Simulation summary

Ag at the Ir/TiN coincidence phase boundary with (111) planes facing each other and Ti-terminated TiN, 1 solute per 1.02 nm², 16:13 surface unit cell match, twist angle 13.9°, TiN strain 0.8% and 0.8% | RPBE (remark: not checked against measurements; an idealized interface, with no sites tried inside the TiN) | segregation energy at the most stable site, relative to a substitutional site in bulk Ir (negative = favorable segregation): -0.38 eV
W-doped Σ9 (114)[1-10] symmetric tilt grain boundary of fcc Ir, one segregated atom for every 1.25 nm² of boundary | GGA-PBEsol (remark: the same calculation in r2SCAN missed its lab check) | segregation energy at the most stable site, relative to a substitutional site in bulk Ir (negative = favorable segregation): -0.46 eV
Mn at the Ir(111)/α-quartz SiO2(0001) coincidence interface with O-terminated SiO2, 1 solute per 0.83 nm², 13:4 surface unit cell match, twist angle 13.9°, SiO2 strain -0.4% and -0.4% | RPBE (remark: not checked against measurements; an idealized interface, with no sites tried inside the SiO2; the partner has distorted) | segregation energy at the most stable site, relative to a substitutional site in bulk Ir (negative = favorable segregation): -1.22 eV